| Compound | Symmetry | System | Theory | Remark | Result |
|---|---|---|---|---|---|
| orthorhombic CoTeMoO₆ | P2₁2₁2 | - | HISS | not the ground state; doubtful | electron effective mass m* 1.36 mₑ |
| trigonal V₆Ge₂P | P31m | neutral germanium on the vanadium site (Ge_{V}) (13-fold site), simulation box of 27 atoms | DFT-r2SCAN | - | density of states N(E) averaged over approximately EF ± 0.4 eV 0.786 states/eV per atom |
| trigonal In₃Ga₅N₄As₄ | P3m1 | zinc atom occupying a gallium lattice site (Zn_{Ga}) (site 2 of 5), with 6.67% zinc | DFT-HSE06 | - | calculated energy gap between occupied and unoccupied states 0.000 eV |
| monoclinic sodium holmium chloride (Na₃HoCl₆) | P2₁/c | (001) facet, 20.1 Å thick film | DFT-PBEsol | - | surface energy γ 0.19 J m-2 |
| cadmium mercury telluride (Cd₂HgTe₃) | - | (010) film, ~14 Å thick ({110} of the parent cubic lattice), outermost Te replaced by Se | HISS | - | EA 4.17 eV |
| tetragonal beryllium zinc oxide (Be₃ZnO₄) | I4̄2m | (100) facet, 4.0 Å thick film | HISS | doubtful: the cells may differ in a second way, such as a distortion that only some of them made, so their differences needn't come from the stated change | calculated band gap 2.84 eV |
| Zr3GaO | Cmcm | - | DFT-r2SCAN | - | ΔEf -1.51 eV/atom |
| rhombohedral intermetallic SrIr₂Zn | R3̄m | platinum atom occupying an iridium lattice site (Pt_{Ir}), 1 of 16 replaced | DFT-r2SCAN | - | substitution energy E_sub -0.78 eV |
| tetragonal hafnium titanium nickel germanide (HfTiNi₂Ge₄) | P4mm | - | r2SCAN+SOC | - | density of states N(E) averaged over approximately EF ± 0.4 eV 0.638 states/eV per atom |
| tetragonal intermetallic BaZn₃Ga (100) | I4mm | 4.5 Å thick film | BEEF-vdW | - | electron work function 3.14 eV |
| RaFAt | P4/nmm | - | PET-MAD-S 1.6 (machine-learned potential) | - | GH 10.35 GPa; E_Hill 26.99 GPa; c11 43.68 GPa; c12 17.29 GPa; c13 16.00 GPa; c33 27.01 GPa |
| hexagonal niobium silver tin carbide (Nb₄AgSnC₂) | P6̄m2 | (112̄0) facet, 7.9 Å thick film | DFT (LDA) | - | density of states N(E) averaged over approximately EF ± 0.2 eV 0.659 states/eV per atom |
| hexagonal calcium tungsten nitride (Ca₃WN₃) | P6₃/m | (0001) facet, 5.0 Å thick film | DFT-PBEsol | - | average nearest-neighbor distance ⟨dNN⟩ 2.059 Å; slab thickness between the outermost nuclei 2.547 Å; minimum distance between any two atoms 1.852 Å |
| CoPtNiCuAl4 | I4mm | - | MACE-MPA-0 (machine-learned potential) | - | GH 52.32 GPa; E_Hill 142.0 GPa; maximum phonon frequency at Γ (simulation cell) 337.9 1/cm; Co₂NiCuAl₄–Pt₂NiCuAl₄ mixing energy (P4mm endmembers as reference) 8.959 meV/atom; Poisson's ratio (Voigt–Reuss–Hill average) 0.357; polycrystalline longitudinal sound velocity 5.476 km/s |
| tetragonal scandium vanadium oxide (Sc₂VO₅) | I4̄ | gallium atom occupying a vanadium lattice site (Ga_{V}) (4-fold site), 1 of 5 replaced | HSE12 | - | total spin moment per cell 3 μ_B; maximum site-projected spin moment 0.661 μ_B |
| monoclinic La₃LuTe₂SeS | Pm | - | DFT-PBEsol | - | density of states N(E) averaged over approximately EF ± 0.4 eV 0.500 states/eV per atom; GH 33.20 GPa; E_Hill 86.41 GPa; maximum phonon frequency at Γ (simulation cell) 291.4 1/cm; La₄Te₂SeS–Lu₄Te₂SeS mixing energy (P2/m endmembers as reference) 10.39 meV/atom; Poisson's ratio (Voigt–Reuss–Hill average) 0.301 |
| monoclinic Ag₂CO₃ | P2₁/m | iridium atom occupying a silver lattice site (Ir_{Ag}), with 12.5% iridium | DFT-r2SCAN | - | unit cell dimension a 3.158 Å; unit cell dimension b 9.690 Å; c lattice constant 5.030 Å; avg. dopant–NN distance (3 neighbors) 2.205 Å; volume change per atom 1.768 % |
| monoclinic SrCa₃Pd₂Ni₂As₈ | Cm | - | MACE-MPA-0 (machine-learned potential) | - | V/N 20.4 Å³ per atom |
| monoclinic scandium gallium nitride (Sc₅Ga₂N₇) | C2/m | - | r2SCAN+SOC | - | hole eff. mass (directional harmonic avg.) 0.442 mₑ |
| orthorhombic intermetallic WPt₂ | Immm | - | OFR2 | - | density of states N(E) averaged over approximately EF ± 0.2 eV 0.560 states/eV per atom; mean Fermi velocity ⟨vF⟩ 5.585 10⁵ m/s |
| rhombohedral silver chromium telluride (AgCrTe₂) | R3̄m | (101̄0) facet, 5.7 Å thick film | DFT-HSE06 | - | density of states N(E) averaged over approximately EF ± 0.2 eV 0.227 states/eV per atom; spin polarization around the Fermi energy 41.36 %; maximum site-projected spin moment 3.914 μ_B |
| orthorhombic barium copper hafnium selenide (BaCu₂HfSe₄) | I222 | - | sX-LDA | - | calculated minimum direct energy gap 2.262 eV |
| Y5P4S | - | (100) film, about 9 Å thick ({310} on the underlying cubic axes), with In for the outermost Y | DFT-r2SCAN | doubtful | electron work function 4.38 eV |
| 1T-TiTe₂ | P3̄m1 | - | r2SCAN+D3(BJ)-ATM | - | density of states N(E) averaged over approximately EF ± 0.4 eV 0.461 states/eV per atom |
| monoclinic KZrSe₂F | P2₁/m | - | r2SCAN+SOC | - | calculated minimum direct energy gap 1.476 eV |
| tetragonal intermetallic Ir₂CoZn (110) | P4mm | 3.8 Å thick film | DFT-HSE06 | - | net magnetization 0.96 μB per atom |
| M'-YTaO₄ | P2/c | indium atom occupying a tantalum lattice site (In_{Ta}), 1 of 4 replaced | DFT-PBEsol | - | substitution energy E_sub 9.18 eV |
| monoclinic intermetallic RhAuGa₃ (110) | C2/m | 4.4 Å thick film | DFT-HSE06 | - | calculated band gap 0.00 eV |
| tetragonal intermetallic Sc₂MoMn | P4mm | - | PET-OMat-S (machine-learned potential) | - | V/N 18.2 Å³ per atom |
| monoclinic rubidium copper hafnium telluride (Rb₂Cu₂HfTe₄) | C2/m | (110) facet, 11.9 Å thick film | DFT-HSE06 | doubtful: it includes the strain energy of another functional's geometry | surface energy γ 0.23 J m-2 |
| tetragonal samarium copper antimonide (SmCuSb₂) | P4/nmm | (100) facet, 4.3 Å thick film | PBEsol+SOC | - | net magnetization 1.44 μB per atom |
| Nb4VGa3 | I4/mcm | (101) surface, 6.7 Å film | DFT-PBEsol | - | electron work function 3.93 eV |